Calculated properties

When AuFe4Ti5 [P4/mmm] is calculated with DFT-PBEsol, the formation enthalpy is -0.45 eV atom⁻¹.